First-principles data

formula  symmetry  functional  result  measured
SrFe2ZrO6  P4/mmm  TPSS  density of states within about 0.2 eV of the Fermi energy 0.501 states/eV per atom; spin polarization P close to the Fermi level -80.00 %; largest atomic spin magnetic moment 0.981 μ_B  -
Hf1 O4 Si1  No. 115  DFT (PBE)  density 7.214 g/cc; nearest-neighbor distance averaged over all atoms 1.878 Å; lattice parameter a 3.326 Å; unit cell dimension c 5.629 Å; average nearest-neighbor distance at the 4-coordinate Si site 1.814 Å  Hf1 O4 Si1 (phase not stated): density 6.97 g/cm³